a-InZnO (In:Zn = 2:1), O atom (bonded to 2 In and 2 Zn; 2.99 Å from the defect) at two interstitial H from a split H2 (charge 0; as one H on metal and a hydroxyl; the metals nearest to either H are Zn at 1.6 Å, Zn at 1.7 Å, In at 2.6 Å, Zn at 2.6 Å and In at 2.6 Å) | DFT (r2SCAN) (remark: not checked against measurements; a learned potential made the glass; with the core hole its sign may differ) | initial-state O 1s binding-energy shift (relative to its element's mean in the defect-free film) -0.07 eV | initial-state O 1s binding-energy shift (relative to the same atom without the defect) 0.04 eV
amorphous In-Ga oxide (In:Ga = 1:5), O atom (bonded to 3 Ga; 3.11 Å from the defect) at interstitial H (charge -1; as a hydroxyl; nearest metals Ga at 2.3 Å, Ga at 2.5 Å, Ga at 2.6 Å, Ga at 2.7 Å and Ga at 2.9 Å) | DFT (r2SCAN) (remark: not checked against measurements; a learned potential made the glass; metals trap two of the electrons, and in HSE06 such forms are almost never as stable as charge +1; includes a lasting rearrangement of the glass; without the cell's charged background, about 0.2 eV higher per unit of positive charge; with the core hole its sign may differ) | initial-state O 1s binding-energy shift (relative to its element's mean in the defect-free film) -0.07 eV | initial-state O 1s binding-energy shift (relative to the same atom without the defect) -0.63 eV
a-InZnO (In:Zn = 1:3), O atom (bonded to 1 In and 3 Zn; to 2 In and 2 Zn without the defect; 2.68 Å from the defect) at an O vacancy (charge +2; the missing O was bonded to 4 Zn; nearest metals Zn at 1.5 Å, Zn at 1.9 Å, Zn at 2.8 Å, Zn at 2.9 Å and Zn at 3.0 Å) | DFT (r2SCAN) (remark: not checked against measurements; a learned potential made the glass; includes a lasting rearrangement of the glass; without the cell's charged background, about 0.2 eV higher per unit of positive charge; with the core hole its sign may differ) | initial-state O 1s binding-energy shift (relative to its element's mean in the defect-free film) 0.45 eV | initial-state O 1s binding-energy shift (relative to the same atom without the defect) 0.30 eV
a-In–Ga–Zn–O with cation ratio In:Ga:Zn = 5:1:6, O atom (bonded to 2 In and 2 Zn; 3.18 Å from the defect) at an O vacancy (charge +2; the missing O was bonded to 2 In and 2 Zn; nearest metals In at 2.2 Å, Zn at 2.5 Å, Zn at 2.5 Å, Zn at 2.9 Å and Zn at 3.2 Å) | DFT (r2SCAN) (remark: not checked against measurements; a learned potential made the glass; includes a lasting rearrangement of the glass; without the cell's charged background, about 0.2 eV higher per unit of positive charge; with the core hole its sign may differ) | initial-state O 1s binding-energy shift (relative to its element's mean in the defect-free film) 0.32 eV | initial-state O 1s binding-energy shift (relative to the same atom without the defect) 0.30 eV
a-GaZnO (Ga:Zn = 1:5), O atom (bonded to 4 Zn; 3.80 Å from the defect) at interstitial H (charge +1; as a hydroxyl; nearest metals Zn at 2.4 Å, Zn at 2.4 Å, Zn at 2.5 Å, Zn at 2.6 Å and Zn at 2.8 Å) | DFT (r2SCAN) (remark: not checked against measurements; a learned potential made the glass; includes a lasting rearrangement of the glass; without the cell's charged background, about 0.2 eV higher per unit of positive charge; with the core hole its sign may differ) | initial-state O 1s binding-energy shift (relative to its element's mean in the defect-free film) 0.52 eV | initial-state O 1s binding-energy shift (relative to the same atom without the defect) 0.19 eV
a-In–Ga–Zn–O with cation ratio In:Ga:Zn = 1:2:1, O atom (bonded to 2 Ga and 1 Zn; 2.63 Å from the defect) at interstitial H (charge -1; as H on metal; nearest metals Ga at 1.6 Å, Ga at 2.7 Å, Zn at 2.7 Å, Zn at 3.0 Å and Zn at 3.3 Å) | DFT (r2SCAN) (remark: not checked against measurements; a learned potential made the glass; usually not the lowest form at this charge; without the cell's charged background, about 0.2 eV higher per unit of positive charge; with the core hole its sign may differ) | initial-state O 1s binding-energy shift (relative to its element's mean in the defect-free film) -0.19 eV | initial-state O 1s binding-energy shift (relative to the same atom without the defect) -0.19 eV
amorphous Ga-Zn oxide (Ga:Zn = 2:1), O atom (bonded to 2 Ga and 2 Zn; 3.86 Å from the defect) at an O vacancy holding one H (charge +1; as H on metal; the missing O was bonded to 2 Ga and 1 Zn; nearest metals Ga at 1.7 Å, Zn at 2.0 Å, Ga at 2.5 Å, Zn at 2.9 Å and Ga at 3.1 Å) | DFT (r2SCAN) (remark: not checked against measurements; a learned potential made the glass; includes a lasting rearrangement of the glass; without the cell's charged background, about 0.2 eV higher per unit of positive charge; with the core hole its sign may differ) | initial-state O 1s binding-energy shift (relative to its element's mean in the defect-free film) -0.64 eV | initial-state O 1s binding-energy shift (relative to the same atom without the defect) -0.26 eV
a-In–Ga–Zn–O with cation ratio In:Ga:Zn = 3:2:1, O atom (bonded to 1 Ga and 2 Zn; 2.64 Å from the defect) at an O vacancy holding one H (charge -1; as H on metal; the missing O was bonded to 2 In, 1 Ga and 1 Zn; nearest metals Ga at 1.6 Å, In at 2.1 Å, In at 2.2 Å, Zn at 2.9 Å and Zn at 3.0 Å) | DFT (r2SCAN) (remark: not checked against measurements; a learned potential made the glass; it may ionize in a larger cell; metals trap two of the electrons, and in HSE06 such forms are almost never as stable as charge +1; without the cell's charged background, about 0.2 eV higher per unit of positive charge; with the core hole its sign may differ) | initial-state O 1s binding-energy shift (relative to its element's mean in the defect-free film) -0.68 eV | initial-state O 1s binding-energy shift (relative to the same atom without the defect) -0.26 eV
glassy InGaZnO4, O atom (bonded to 1 In, 1 Ga and 1 Zn; to 2 In, 1 Ga and 1 Zn without the defect; 2.81 Å from the defect) at an O vacancy (charge +2; the missing O was bonded to 3 In; nearest metals In at 2.1 Å, In at 2.2 Å, In at 2.4 Å, Ga at 3.2 Å and In at 3.3 Å) | DFT (r2SCAN) (remark: not checked against measurements; a learned potential made the glass; without the cell's charged background, about 0.2 eV higher per unit of positive charge; with the core hole its sign may differ) | initial-state O 1s binding-energy shift (relative to its element's mean in the defect-free film) 0.59 eV | initial-state O 1s binding-energy shift (relative to the same atom without the defect) 0.22 eV
a-In–Ga–Zn–O with cation ratio In:Ga:Zn = 1:4:1, O atom (bonded to 1 In, 2 Ga and 1 Zn; 2.43 Å from the defect) at an O vacancy holding two H (charge 0; as two H on metals; the missing O was bonded to 1 In, 1 Ga and 1 Zn; nearest metals Ga at 1.7 Å, Zn at 2.1 Å, In at 2.3 Å, Ga at 3.3 Å and Ga at 3.7 Å) | DFT (r2SCAN) (remark: not checked against measurements; a learned potential made the glass; with the core hole its sign may differ) | initial-state O 1s binding-energy shift (relative to its element's mean in the defect-free film) 0.71 eV | initial-state O 1s binding-energy shift (relative to the same atom without the defect) 0.13 eV
a-InGaO (In:Ga = 1:2), O atom (bonded to 1 In and 2 Ga; 3.34 Å from the defect) at an O vacancy (charge +2; the missing O was bonded to 1 In and 2 Ga; nearest metals Ga at 1.7 Å, Ga at 2.0 Å, In at 2.5 Å, Ga at 3.0 Å and Ga at 3.0 Å) | DFT (r2SCAN) (remark: not checked against measurements; a learned potential made the glass; without the cell's charged background, about 0.2 eV higher per unit of positive charge; with the core hole its sign may differ) | initial-state O 1s binding-energy shift (relative to its element's mean in the defect-free film) 0.49 eV | initial-state O 1s binding-energy shift (relative to the same atom without the defect) -0.13 eV
a-InZnO (In:Zn = 1:5), O atom (bonded to 1 In and 3 Zn; 3.20 Å from the defect) at an O vacancy (charge 0; the missing O was bonded to 1 In and 3 Zn; nearest metals Zn at 1.6 Å, Zn at 2.1 Å, Zn at 2.3 Å, In at 2.6 Å and Zn at 3.3 Å) | DFT (r2SCAN) (remark: not checked against measurements; a learned potential made the glass; with the core hole its sign may differ) | initial-state O 1s binding-energy shift (relative to its element's mean in the defect-free film) 0.07 eV | initial-state O 1s binding-energy shift (relative to the same atom without the defect) 0.09 eV